DFT results

Calculations on In3ScO6 [R3] (-2% biaxial strain in the (0001) plane) with GGA-PBE yield a mean in-plane stress, positive in tension of -6.204 GPa. With rSCAN, we obtain for ordered InTe0.5Se0.5 [P63mc, #186] (remark: doubtful: it includes the strain energy of another functional's geometry) an energy of formation of -0.6 eV per atom.